According to r2SCAN ΔSCF, a Zn atom (with a share of the trapped electrons; neighbours O at 1.92 and 2.02 Å; nearest metal Zn at 2.32 Å; 4.16 Å from the defect) at interstitial H (charge -1; as a hydroxyl; nearest metals Zn at 2.4 Å, Zn at 2.4 Å, Zn at 2.5 Å, Zn at 2.5 Å and Ga at 2.6 Å) in low-density amorphous InGaZnO₄ (4.75 g/cm³) (remark: not checked against measurements; a learned potential made the glass; it may ionize in a larger cell; metals trap two of the electrons, and in HSE06 such forms are almost never as stable as charge +1; without the cell's charged background, about 0.2 eV higher per unit of positive charge) has a core-electron binding energy shift ΔCEBE of Zn 2p from the Zn mean in the defect-free film of -0.33 eV.